Computed values

Q: What does PBEsol on HSE06 geometries give for Ge on Al's site next to Y on Al's site in α-Al2O3 (R-3c) (charge 0, spin 1/2, about C3 symmetry, nucleus: O with 4 Al at 1.83 to 1.99 Å, 4.19 Å from the atom with the most spin, mean of 3 alike) (remark: this charge is never the stable one)?
A: The isotropic ¹⁷O hyperfine coupling a is -6.67 MHz, the axial ¹⁷O hyperfine coupling b (A∥ = a + 2b) is -0.83 MHz, the quadrupole coupling eQVzz/h of ¹⁷O is 2.04 MHz and the net spin on the atom (in its Voronoi cell) is 0.006 electrons.

Task: estimate the r²SCAN on HSE06 geometries result for In on Hf's site next to Ta on Hf's site in monoclinic HfO2 (P21/c) (charge +1, spin 1/2, about C1 symmetry, nucleus: O with 2 Hf at 2.14 to 2.23 Å and 1 In at 2.20 Å, with the most spin) (remark: in a test radical the isotropic part was over 25% off the all-electron value).
Answer: isotropic ¹⁷O hyperfine coupling a -82.7 MHz and axial ¹⁷O hyperfine coupling b (A∥ = a + 2b) -104 MHz